DFT results

Within PBEsol, the Y-Zn-Co compound YZn3Co2 (Cmmm, No. 65) is found to have a ΔEf of -0.21 eV atom⁻¹.